DFT results

tetragonal SnTiBa2O6 (P4/mmm, tetragonal); PBE+U; effective mass of electrons: 0.39 m0
InSe, 2D sheet, +1% in-plane biaxial strain; DFT (LDA); effective mass of electrons: 0.16 m0
AgP2BiSe6, 2D sheet, -1.5% in-plane biaxial strain; revPBE+D3(BJ); effective mass of electrons: 0.21 m0
orthorhombic AlB4N5 (Fmm2, orthorhombic); PBE+D3(BJ); effective mass of electrons: 0.79 m0